DFT results

## Ir2Lu [I4/mmm, #139]
DFT (PBE) results
formation enthalpy: -0.2 eV per atom